DFT results

formula; space group; method; remark; formation enthalpy [eV per atom]
TiCu3; Fm-3m; RPA@PBEsol; doubtful: it includes the strain energy of another functional's geometry; -0.1
Tl4H2SeSBr2; Pm; PBEsol; -; -0.5